Calculated properties

According to r2SCAN molecular dynamics, one impact of a neutral 35 eV Ar atom on clean TiN(100) (normal incidence, impact parameter 1.08 Å to a topmost N and 1.12 Å to Ti at 0.2 Å below the top, T = 0 K) (remark: not checked against measurements; one trajectory, not a mean) has a substrate broken-bond count (final state) of 0.00.